DFT results

According to r²SCAN+SOC, a neutral P-on-Ga antisite (site 2 of 7) in Ga7P6As in R3m (42-atom cell, from the pure elements) (remark: doubtful: it includes the strain energy of another functional's geometry) has a formation energy of 3.23 eV. At the r²SCAN level, a neutral oxygen monovacancy (next to 2 Ru) in Ba₄TaRu₃O₁₂ in R3̄m (pure-element reservoirs, 40-atom supercell) shows a formation energy of 3.64 eV. At the HSE06 level, a neutral strontium monovacancy (6-fold site) in Sr₄NiO₆ in R3̄c (pure-element reservoirs, 44-atom supercell) (remark: doubtful: it includes the strain energy of another functional's geometry) shows a formation energy of 8.38 eV. According to HSE06, a neutral copper monovacancy (site 4 of 4) in AuCu₇Sn₈ in P3̄m1 (pure-element reservoirs, 48-atom supercell) (remark: doubtful: it includes the strain energy of another functional's geometry) has a formation energy of 0.55 eV.